At the PBE level, a (100)-oriented ordered Ge0.4Si0.6 surface (C2/m, No. 12) (H-passivated thin film, t = 5.7 Å) shows a calculated direct gap E_g,dir of 1.568 eV.
At the PBE+rVV10L level, SnHfO4 (P2/c, No. 13) shows a calculated direct gap E_g,dir of 3.178 eV.
At the HSE06@PBE level, the (100) surface of HfO2 (P42/nmc) (5.4 Å film) shows a calculated direct gap E_g,dir of 4.291 eV. When bulk HfO2 (phase not stated) is measured, the smallest direct gap is 5.9 eV.
According to HSE06, gamma-tin difluoride has a calculated direct gap E_g,dir of 4.870 eV.
At the PBE level, a (11-20) film of LaLuO3 (about 8 Å thick (on the ordered crystal's own axes), with Al for the outermost La) shows a calculated direct gap E_g,dir of 3.730 eV.
At the BLYP level, the (10-10) surface of 4H-SiC (P63mc) (8.0 Å film, hydrogen-capped) shows a calculated direct gap E_g,dir of 3.032 eV. Experimentally, bulk SiC (3C, F-43m) has a smallest direct gap of 6.0 eV (298 K).
At the PW91 level, Sn2CaMg2S5 (I4/mmm, No. 139) (remark: doubtful: the gap is so narrow that the bands may be crossed or inverted) shows a calculated direct gap E_g,dir of 0.088 eV.
At the PBE level, the (010) surface of Nb2O5 (Pmmn) (19.3 Å film) shows a calculated direct gap E_g,dir of 1.851 eV. As measured, bulk Nb2O5 (orthorhombic, Pbam) has a band gap of 3.5 eV.
At the HSE06 level, lead monotelluride (P63/mmc, No. 194) shows a calculated direct gap E_g,dir of 0.525 eV. As measured, PbTe (rocksalt, Fm-3m) has a smallest direct gap of 0.32 eV (300 K).
At the HSE06@PBE level, a (11-20)-oriented ordered AgCl0.5Br0.5 surface (R-3m, No. 166) (6.1 Å thick) shows a calculated direct gap E_g,dir of 2.244 eV.
According to HSE06@PBE, a (0001)-oriented GaInO3 surface (R-3, No. 148) (9.4 Å thick) has a calculated direct gap E_g,dir of 3.483 eV. In experiments on bulk GaInO3 (β-Ga2O3 type, C2/m), the band gap is 3.3 eV (approximate).
At the HSE06+D3(BJ) level, the (11-20) surface of rhombohedral Al4C3 (R-3m) (8.3 Å film) shows a calculated direct gap E_g,dir of 1.914 eV.